We ran r²SCAN on the Mg-In-Ga compound Mg₂In₄Ga in P1, #1 and found that its density of states within about 0.4 eV of the Fermi level is 0.383 states/eV per atom.